DFT results

thermal ALD of Ir on Ir(111) from IrCl3, then (CH3)3CNH2, doses: 10 Pa for 2 s then 100 Pa for 10 s, with 5 s purges; a mean-field microkinetic model on rev-vdW-DF2 (worse than guessing on published processes) (remark: this model missed its lab check; by-products leave only because the model's crowding weakens their binding; unlimited, CVD-like growth from an endless supply of gas; growth may be false, as a reactant would probably just condense); net Ir GPC at 200 °C 0.16 atoms/nm²
thermal ALD of IrSi on Si-terminated IrSi(011) (axes b < a < c) from IrCp(CO)2, then SiH3N(CH3)2, doses: 10 Pa for 2 s then 100 Pa for 10 s, with 5 s purges; a mean-field microkinetic model on rev-vdW-DF2 (worse than guessing on published processes) (remark: this model missed its lab check; growth from the precursor alone may be false; the precursor already loosens a ligand as it lands; the model has no sink for the precursor's carbon, so any that stays limits growth; no growth of IrSi, with solid C favoured; that may be false, as this functional puts deposition too far uphill; not yet steady); net Ir GPC at 200 °C 0.0053 atoms/nm²; net Si GPC at 200 °C 0.0088 atoms/nm²